DFT results

- La5GaSe4 (space group I4/m): PET-OMAD-S (machine-learned potential) enthalpy of formation -1.7 eV/atom
- Ag2CdSnSe4 (space group I-42m), P substituting for Se, 1 in 20: r2SCAN substitution energy 1.4 eV